Within r²SCAN, Ca3MnNb3N8 (space group R-3m) is found to have a mean Bader basin volume (Ca) of 11.5 Å³, a mean Bader basin volume (Mn) of 7.8 Å³, a mean Bader basin volume (Nb) of 10.1 Å³ and a mean Bader basin volume (N) of 14.1 Å³. Y2FePdC (space group P4/mmm, No. 123) was studied in r²SCAN, where its resistivity times mean free path along worst axis equals 18.4 ×10⁻¹⁶ Ω m². Ag6InCl12 (space group R-3, No. 148) was studied in r2SCAN+rVV10, where its energy of formation equals -0.79 eV per atom. Within r²SCAN, Y2RuRhGe2 (space group Pmc21, No. 26) is found to have an electrons per atom (filled shells, Ge 4s) of 1.3, a band centre from the Fermi level (filled shells, Ge 4s) of -9.16 eV, an electrons per atom (filled shells, Ge 4p) of 2.9 and a band centre from the Fermi level (filled shells, Ge 4p) of -3.16 eV.